With r2SCAN+U, we obtain for the aluminum vanadium oxide Al2VO4 (Pbcm, no. 57) a volume of 9.6 Å³ per atom.
With r²SCAN, we obtain for the strontium gallium sulfide SrGaS3 (P2_1/c, no. 14) a formation energy of -1.39 eV per atom.
Calculations on the gallium tantalum telluride Ga2TaTe5 (P-1, no. 2) with r2SCAN+rVV10 yield a density of 6.36 g/cm³, an energy above competing phases of 41 meV/atom, a cohesive energy of 3.72 eV/atom and a states at Fermi level of 0.14 per eV per atom.
Calculations on the gallium vanadium oxide GaV2O5 (C2/c, no. 15) with r2SCAN+U yield a volume of 11.9 Å³ per atom.